| formula | system | method | remark | zero-point contribution to E_coads of both molecules before reaction [eV] |
|---|---|---|---|---|
| hydroxylated α-cristobalite SiO₂(101) with 4.9 single silanols per nm² | etch step (*NH)3SiF + HF(g) + HF(g) → (*NH)2SiF2 + *NH2 + HF(g) (HF breaking the Si-N back bond, with a second HF as the proton's relay; NH in place of three of the site's O neighbours), 1.63 nm² cell | r2SCAN+rVV10 | a proton is already shared or passed in the adsorbed state | 0.17 |